Simulation summary

formula, case, functional, remark, activation energy from the adsorbed reactant [eV]
HCHO* dissociation to HCO* and H* on the PhEt-covered Ru(0001) surface (1.3 PhEt/nm²), "1.59 nm² cell, PhEt: ethylbenzene", rev-vdW-DF2, this method missed its lab check on clean surfaces' barriers, 0.16
(CH3)2NNH2(a) → N(CH3)2(a) + NH2(a) on fluorine-precovered molybdenum (110) at 10.7 F nm⁻², simulation cell of 1.12 nm² in the surface plane, rev-vdW-DF2, "this method missed its lab check on clean surfaces' barriers; the layer rearranges into a higher form than its reference, and a lower one may exist; the layer has a lower arrangement that the search missed", 0.57
CCHCHCHC* → CHCHC* + CHC* on Ir(100), -, r²SCAN+rVV10//rev-vdW-DF2, the same calculation in rev-vdW-DF2 missed its lab check, 1.25
reaction Ni(EtCp)* → Ni* + (EtCp)* on Al-terminated Ni2Al3(10-11), -, optB88-vdW//rev-vdW-DF2, the same calculation in rev-vdW-DF2 missed its lab check; the surface itself rearranges; DFT didn't follow the whole path, 1.72